DFT results

The (10-11) surface of Ba4Au3 (R-3m) (9.4 Å film) was studied in hybrid DFT (HSE06), where its work function equals 2.47 eV.
Within DFT-PBEsol, the (110) surface of Ag4SnSb (P4/mmm) (10.5 Å film) is found to have a work function of 4.44 eV.
Within DFT (LDA), the (100) surface of Y3CuO (Cmcm) (7.1 Å film) is found to have a work function of 3.10 eV.
Within DFT (r2SCAN), the (100) facet of LaBaSi2 (Cmcm) (6.8 Å thick) is found to have a work function of 3.06 eV.